* Ba2Nb3O9 [P-3m1], start: PBEsol: G₀W₀@PBEsol Z(EF) from PBEsol-based G0W0 0.63, quasiparticle band narrowing at the Fermi energy (G₀W₀ on top of PBEsol) 5 %, width of the occupied bands in PBEsol-based single-shot GW 0.48 eV
* TlAs2O6 [P-31m], start: PBEsol: G₀W₀@PBEsol Z(EF) from PBEsol-based G0W0 0.58, quasiparticle band narrowing at the Fermi energy (G₀W₀ on top of PBEsol) -6 %, width of the occupied bands in PBEsol-based single-shot GW 8.84 eV